Calculated properties

Formula	Space group	Functional	Bulk elastic modulus [GPa]
monoclinic NaYO<sub>2</sub>	C2/c	r2SCAN meta-GGA	101
trigonal Ta<sub>2</sub>TeS<sub>3</sub>	P3m1	r2SCAN meta-GGA	36
orthorhombic LiCoN	Pnma	r2SCAN meta-GGA	68
tetragonal Li<sub>3</sub>Ag<sub>2</sub>	P4/mmm	r2SCAN meta-GGA	29
rhombohedral BaPb<sub>2</sub>(CO<sub>3</sub>)<sub>2</sub>F<sub>2</sub>	R-3m	r²SCAN+rVV10	60
tetragonal La<sub>2</sub>PdGa<sub>7</sub>	P4mm	r2SCAN meta-GGA	82
D022 HfAl<sub>3</sub>	-	r²SCAN+rVV10	116
LuMnO3	Pnma	r²SCAN+U	182